Calculated properties

HISS gives monoclinic Pd6Se7Cl (P21/m, no. 11) (middle pair) (remark: doubtful: it includes the strain energy of another functional's geometry) an E(pair) − E(isolated defects) of -0.709 eV.

HSE06 predicts that monoclinic magnesium niobium carbide (Mg2Nb16C9) (C2/m, no. 12) (closely spaced impurity pair) (remark: doubtful: it includes the strain energy of another functional's geometry) has an E(pair) − E(isolated defects) of -0.524 eV.

PBEsol gives monoclinic Sn2Ga19P15Sb6 (Cm, no. 8) (distant dopant pair) (remark: doubtful) an E(pair) − E(isolated defects) of 0.048 eV.

SevenNet-l3i5 (machine-learned potential) predicts that Zr10AlSn5 (Amm2) (far pair) has an E(pair) − E(isolated defects) of 0.065 eV.

r²SCAN+rVV10 gives Fe8Co2Ni5Pt (Fmm2) (close pair) (remark: doubtful: it includes the strain energy of another functional's geometry) an E(pair) − E(isolated defects) of 0.033 eV.

r²SCAN+rVV10+SOC predicts that monoclinic hafnium niobium carbide (Hf2Nb16C15) (C2/m, no. 12) (middle pair) (remark: doubtful: it includes the strain energy of another functional's geometry) has an E(pair) − E(isolated defects) of 0.031 eV.

r²SCAN+D4 predicts that orthorhombic Sr3Ba12P2Te13 (Fmm2, no. 42) (closely spaced impurity pair) (remark: doubtful: the cells may be in different spin or electronic states, so their differences needn't come from the stated change) has an E(pair) − E(isolated defects) of -0.248 eV.

r2SCAN gives orthorhombic BiZn3Y3Cs3Se8 (Cmcm, no. 63) (distant dopant pair) (remark: doubtful: the cell, or its vacuum, may be too small for this result) an E(pair) − E(isolated defects) of -0.392 eV.

r2SCAN gives triclinic ZnHg2Cd3SbSe5 (P1, no. 1) (closely spaced impurity pair) (remark: doubtful) an E(pair) − E(isolated defects) of -0.772 eV.

LDA predicts that Ti8Al7Ge (Imma) (far pair) (remark: doubtful: it includes the strain energy of another functional's geometry) has an E(pair) − E(isolated defects) of 0.043 eV.

SevenNet-0 (machine-learned potential) gives triclinic Sc14Hf14Ir19Pd2 intermetallic (P1, no. 1) (closely spaced impurity pair) (remark: doubtful: the cells may differ in a second way, such as a distortion that only some of them made, so their differences needn't come from the stated change) an E(pair) − E(isolated defects) of -0.090 eV.

EAM (force field) gives tetragonal Co25Pb2 intermetallic (I4/mmm, no. 139) (middle pair) an E(pair) − E(isolated defects) of -0.932 eV.

HSE12s predicts that triclinic Li2Ni13Au5 intermetallic (P1, no. 1) (closely spaced impurity pair) (remark: doubtful: it includes the strain energy of another functional's geometry) has an E(pair) − E(isolated defects) of 3.324 eV.

SOGGA predicts that NaAl11N12 (R3) (far pair) (remark: doubtful: it includes the strain energy of another functional's geometry) has an E(pair) − E(isolated defects) of -0.666 eV.

PBEsol predicts that BaAl4SeS6 (P1) (far pair) (remark: doubtful: the reference from which the result counts may be unsound) has an E(pair) − E(isolated defects) of -0.018 eV.

SevenNet-l3i5 (machine-learned potential) gives monoclinic Ga5CdIn2Se6S2 (Cm, no. 8) (distant dopant pair) (remark: doubtful: it includes the strain energy of another functional's geometry) an E(pair) − E(isolated defects) of 0.185 eV.

r2SCAN predicts that Hg13Bi2Se9Te6 (P1) (close pair) (remark: doubtful) has an E(pair) − E(isolated defects) of -0.586 eV.

vdW-DF2 predicts that tetragonal Pd8Al7Ga intermetallic (I4/mmm, no. 139) (closely spaced impurity pair) (remark: doubtful: it includes the strain energy of another functional's geometry) has an E(pair) − E(isolated defects) of -0.022 eV.

r²SCANh gives Zn6AgTi7O21 (P1) (middle pair) (remark: doubtful: it includes the strain energy of another functional's geometry) an E(pair) − E(isolated defects) of -0.624 eV.

HSE06 gives triclinic Zn2Hg3Mg2SbTe6 (P1, no. 1) (middle pair) (remark: doubtful: it includes the strain energy of another functional's geometry) an E(pair) − E(isolated defects) of 0.131 eV.

r²SCAN+D3(BJ) gives orthorhombic Ag11AuSn4 intermetallic (Pmmm, no. 47) (middle pair) (remark: doubtful: it includes the strain energy of another functional's geometry) an E(pair) − E(isolated defects) of -0.022 eV.

GFN1-xTB (tight binding) gives hexagonal Ti17Sn intermetallic (P6/mmm, no. 191) (closely spaced impurity pair) an E(pair) − E(isolated defects) of -0.960 eV.

r2SCAN gives triclinic Ca3Cs3SeI8 (P1, no. 1) (closely spaced impurity pair) (remark: doubtful: the reference from which the result counts may be unsound) an E(pair) − E(isolated defects) of -1.312 eV.

r²SCAN0 gives Ba6Ni2SiO7 (P1) (close pair) (remark: doubtful: it includes the strain energy of another functional's geometry) an E(pair) − E(isolated defects) of -2.926 eV.

r²SCAN+SOC predicts that Ga8PGeAs5Sb (P1) (far pair) (remark: doubtful: it includes the strain energy of another functional's geometry) has an E(pair) − E(isolated defects) of -0.168 eV.

CHGNet 0.3.0 (machine-learned potential) gives Pd18Tl2In25 (C2/m) (close pair) an E(pair) − E(isolated defects) of -0.024 eV.

HSE06 gives triclinic Au2Zn13Cd3Se12Te6 (P1, no. 1) (distant dopant pair) (remark: doubtful: it includes the strain energy of another functional's geometry) an E(pair) − E(isolated defects) of 0.022 eV.

r²SCAN+SOC gives orthorhombic Ta4PdIr11 intermetallic (Ama2, no. 40) (distant dopant pair) (remark: doubtful: it includes the strain energy of another functional's geometry) an E(pair) − E(isolated defects) of 0.013 eV.

PBEsol gives ScCu5Ga6Si (Cm) (close pair) (remark: doubtful: the reference from which the result counts may be unsound) an E(pair) − E(isolated defects) of 0.062 eV.

MACE-MPA-0 (machine-learned potential) predicts that monoclinic Ga4Ba2PSe7 (P2, no. 3) (distant dopant pair) has an E(pair) − E(isolated defects) of 0.088 eV.

HSE06 gives monoclinic hafnium molybdenum germanide (HfMo11Ge4) (C2, no. 5) (middle pair) (remark: doubtful: it includes the strain energy of another functional's geometry) an E(pair) − E(isolated defects) of 0.201 eV.

r²SCAN+D3(BJ) gives TiIn7As5Sb3 (Cm) (close pair) (remark: doubtful: it includes the strain energy of another functional's geometry) an E(pair) − E(isolated defects) of -0.165 eV.